Computed values

Within HISS, a Ga dangling bond (backed by three N) with added Cl near the interface of Si3N4 on the polar faces of Al0.25Ga0.75N (0.6 Å into the Al0.25Ga0.75N from interface 1, the metal face, (0001), of Al0.25Ga0.75N against Si3N4) (remark: one site in one model; the site was built around H, so may be tight; a lower structure may be missing; the passivant also bonds to other atoms; not checked against measurements) is found to have an E_bind of Cl (isolated-atom reference, positive = stable against loss of the atom), same charge 0 with and without the atom of 3.61 eV and an E_bind(Cl) (isolated-atom reference, exothermic positive, EF at midgap of Al₀.₂₅Ga₀.₇₅N) of 2.54 eV.
Within HISS, an O vacancy with added Cl near the interface of monoclinic HfO₂(001) on amorphous SiO₂ (0.2 Å into the monoclinic HfO2 from interface 1) (remark: one site in one model; the defect moves or rebonds away from this site; includes a wider rearrangement of the stack; its depth differs with its charge; not checked against measurements) is found to have an E_bind of Cl (isolated-atom reference, positive = stable against loss of the atom), same charge +1 with and without the atom of 4.80 eV, an E_bind of Cl (isolated-atom reference, positive = stable against loss of the atom), same charge 0 with and without the atom of 2.65 eV, an E_bind of Cl (isolated-atom reference, positive = stable against loss of the atom), same charge -1 with and without the atom of 3.98 eV, a binding energy (positive if bound) relative to a free Cl atom (Fermi level at the VBM of monoclinic HfO2) of -2.27 eV, a binding energy (positive if bound) relative to a free Cl atom (Fermi level at mid-gap of monoclinic HfO2) of 0.98 eV and a binding energy (positive if bound) relative to a free Cl atom (Fermi level at the CBM of monoclinic HfO2) of 3.76 eV.